Calculated properties

- Ru solute at the Σ9 (114)[11̄0] STGB in bcc Mo, substitutional solute on the Mo site, 4.75 atoms nm⁻²: r2SCAN + Landauer transport (remark: this method missed its lab check on pure metals' clean boundaries; may not be converged) RA_doped − RA_clean -0.045 fΩ m², ASR (area-specific resistance) 0.845 fΩ m², mean electron reflectivity 51.0 %, ballistic Landauer conductance per unit area 0.6030 ×10¹⁵ S/m²
- amorphous WO3 with 4.1 OH per nm² (a model of tungsten's native oxide), reaction Ru(dmpd)2 → C14H21Ru* + H* (by C-H scission; Ru(dmpd)2 = bis(2,4-dimethylpentadienyl)ruthenium), 1.46 nm² cell: r2SCAN+rVV10 (remark: an unconfirmed saddle; one patch of a glass that a learned potential made) Bader net atomic charge of the reacting W at the saddle point 2.87 e, Bader net atomic charge of the reacting O at the saddle point -1.00 e, Bader net atomic charge of the reacting C at the saddle point -0.50 e, Bader net atomic charge of the reacting H at the saddle point 0.41 e
- reaction Al(Cp)* → Al* + (Cp)* on Al-terminated RuAl(100): harmonic transition-state theory on RPBE//rev-vdW-DF2 (remark: DFT didn't follow the whole path) 200 °C forward rate constant, log10(k/s⁻¹) 6.4, 300 °C forward rate constant, log10(k/s⁻¹) 7.3, 400 °C forward rate constant, log10(k/s⁻¹) 8.1, log10(k_rev/s⁻¹) at 300 °C, per site at unit coverages 6.7, base-10 logarithm of the reactive sticking coefficient at 300 °C -5.1
- tetragonal perovskite BaTiO₃, Al interstitial (Alᵢ): DD-RSH-CAM (remark: the perfect host is probably unstable at 0 K; a lower state may be missing; this method missed its lab check on levels) full width at half maximum of the emission band at 300 K for hole capture at charge +2 0.83 eV
- elementary step CHCH(O)CHC* + O* → CCHCH(C)O* + OH* on Ir(111): rev-vdW-DF2 (remark: this method missed its lab check; a much lower path may exist) E_TS − E_IS, with the reactants adsorbed separately as the initial state 1.52 eV
- dissociation of adsorbed Al(N(CH₃)₂)I2 into adsorbed AlI₂ and adsorbed N(CH₃)₂ on Al/Sc-terminated Al₃Sc(111): r2SCAN+rVV10//rev-vdW-DF2 (remark: the same calculation in rev-vdW-DF2 missed its lab check) transition-state energy relative to the adsorbed reactant 0.97 eV, transition-state energy relative to the gas-phase reactant -1.43 eV
- amorphous In-Ga-Zn oxide (In:Ga:Zn = 10:1:1), O atom (bonded to 3 In; to 4 In without the defect; 2.26 Å from the defect) at an O vacancy (charge +2; the missing O was bonded to 3 In and 1 Zn; nearest metals Zn at 2.1 Å, In at 2.2 Å, In at 2.3 Å, In at 2.3 Å and Ga at 3.4 Å): HSE06 on r2SCAN geometries (remark: such values missed their lab check; a learned potential made the glass) ¹⁷O quadrupolar coupling constant C_Q 4.08 MHz
- H:Si(111) surface, reaction Si3H8(g) + H* → Si2H5* + SiH4(g) (exchange with a surface group; the molecule's Si atom gives one of its own H atoms to the leaving group, and takes the surface's) at a surface Si atom, lateral cell size 1.15 nm²: HSE06-D3(BJ)//r2SCAN+rVV10 with a ωB97M-V cluster correction (remark: not checked against measurements; the saddle covers only part of the step) activation energy from the adsorbed state 1.65 eV, transition-state energy relative to the separated reactants 1.23 eV, E_a,rev (from adsorbed products) 1.96 eV, overall energy barrier including desorption (largest rise from any state to a subsequent one) 1.65 eV
- isolated system of one neutral neon atom and one neutral lutetium atom, lowest-energy state found, separate α and β spatial orbitals: scalar-relativistic r2SCAN N↑ − N↓ at 0.6 Å separation 1, N↑ − N↓ at 0.9 Å separation 1, N↑ − N↓ at 1 Å separation 1, N↑ − N↓ at 1.1 Å separation 1, N↑ − N↓ at 1.2 Å separation 1, N↑ − N↓ at 1.3 Å separation 1
- gaseous CoMe⁺, quartet, cation of: methylcobalt: ωB97X-D3(BJ) cobalt–carbon distance 1.918 Å
- 3C-SiC [F-43m], B on C's site, 3C polytype, charge 0, spin 1/2, about C1 symmetry, nucleus: Si with 3 C at 1.88 to 1.91 Å and 1 B at 1.93 Å, 1.93 Å from the atom with the most spin: PBEsol on HSE06 geometries (remark: the isotropic part lacks core polarization) ²⁹Si Fermi contact term 6.66 MHz, anisotropic part b of the silicon-29 hyperfine interaction (where A∥ = a + 2b) -2.44 MHz
- amorphous HfO₂ with 6.7 OH per 100 Å² of surface, reaction O-H* + Ru(tmm)(CO)3 → O-Ru(CO)3(tmm·H)* (Ru(tmm)(CO)3 = tricarbonyl(trimethylenemethane)ruthenium) at a full inhibitor layer of butanethiol (bound by BuSH + OH* → C4H9S* + H2O; 3.3 per nm²), slab cell with a surface area of 1.19 nm²: ωB97M-V//r2SCAN+rVV10 (remark: not checked against measurements; one patch of a glass that a learned potential made) energy change of reaction from isolated reactants to adsorbed products 0.84 eV